TiRuAu2 intermetallic in P4/mmm, #123; OFR2; density of states within about 0.2 eV of the Fermi energy: 0.396 states/eV per atom; average band velocity magnitude at E_F: 2.400 10⁵ m/s
Au2MgZn in P4/mmm; MACE-MPA-0 (machine-learned potential); elastic modulus C44: 41.75 GPa; ν_VRH: 0.391
LuGa2AlO6 (lutetium gallium aluminum oxide) in R-3, #148; GGA-PBEsol; E_form: -2.52 eV/atom
Rb3Sc2AlSb3H3 in R3, #146; DFT-LDA; V/N: 27.3 A^3/atom
Ca2PSb2 in Immm, #71; HSE (remark: without LO-TO splitting); highest Γ-point phonon frequency: 259 cm⁻¹
B82-Zr2Al in P63/mmc; rev-vdW-DF2; softest optical mode frequency at q = 0 (negative if unstable): 103.6 cm⁻¹
antiperovskite La3InO in Pm-3m, #221, at 1 GPa; r²SCAN (remark: without LO-TO splitting); highest Γ-point phonon frequency: 341 cm⁻¹
SrZnSbH in P3m1, #156; DFT-LDA; E_form: -0.71 eV/atom
TaWV2C4 (tantalum tungsten vanadium carbide) in P2/m, #10; OFR2; E_form: -0.43 eV/atom
NaCu2VSe4 (sodium copper vanadium selenide) in P-42m, #111, lattice fixed to that of AgCu2VSe4; HSE; theoretical E_gap: 1.75 eV
RbKAuSb in P21/m, on the lattice of RbKAuAs; r²SCAN; softest optical mode frequency at q = 0 (negative if unstable): 41.03 cm⁻¹
ordered Cs0.5Li0.5H in R3m, #160; AFQMC; E_coh: 1.881 eV/atom
NbTi2SiC4 in P3m1, #156; HSE; V/N: 12.6 A^3/atom
GeAs4STe6 in P-3m1, #164; HSE; electron effective mass m*: 0.17 m_0
TiNi6In in P4/mmm, on the lattice of VNi6In; r²SCAN; resistivity ρ at 300 K: 16.5 μΩ·cm
NaGaS2 in I-42d; PET-MAD-S 1.6 (machine-learned potential); incompressibility: 36 GPa
Hf2V2N3 (hafnium vanadium nitride) in Imm2, #44; r²SCAN; electron-phonon coupling parameter: 0.898; mean free path of electrons at 300 K: 1.585 nm
Cu2NiSiSe2Te2 in C2, #5; PET-OMat-S (machine-learned potential); G_VRH: 18.24 GPa; Young's modulus (Voigt–Reuss–Hill average): 49.86 GPa; ν_VRH: 0.367; polycrystalline longitudinal elastic wave velocity v_l: 3.918 km s⁻¹; polycrystalline transverse sound velocity: 1.797 km s⁻¹; Debye temperature Θ_D from the average sound velocity: 211.9 K
Ru2CuAl3 intermetallic in Cmmm, #65; mBEEF; E_form: -0.76 eV/atom
HgZnSn2Bi4 in I-4; PET-OMAD-S (machine-learned potential) (remark: without LO-TO splitting); highest Γ-point phonon frequency: 163 cm⁻¹
ordered ZnS0.8Te0.2 in I-4, #82; GGA-PBEsol; E_form: -0.72 eV/atom
zinc-blende mercury telluride; GGA-PBEsol (remark: doubtful: two programs disagree under PBEsol); coefficient of linear expansion at 300 K averaged over the three principal axes: 5.021 ppm/K; vs measured: linear thermal expansion coefficient 4.6 10⁻⁶/K (300 K)
AgAu2InSb2 (silver gold indium antimonide) in P-4m2, #115; r²SCAN; E_form: -0.06 eV/atom
sodium lanthanum titanate in C2/m, #12; DFT-LDA; V/N: 15.3 A^3/atom